DFT results

With TASK, we obtain for an O vacancy plus added H and F near the interface between amorphous HfO$_{2}$ and the amorphous In$_{3}$GaZn$_{2}$O$_{8}$ beneath it (0.5 Å from interface 1 on the amorphous In$_{3}$GaZn$_{2}$O$_{8}$ side) (remark: one site in one model; shallow levels aren't counted) a thermodynamically stable charge state with E$_{F}$ at the valence band maximum of amorphous In$_{3}$GaZn$_{2}$O$_{8}$ of 2 e and an equilibrium charge state at E$_{F}$ = E$_{C}$ in a-In$_{3}$GaZn$_{2}$O$_{8}$ of 0.00 e.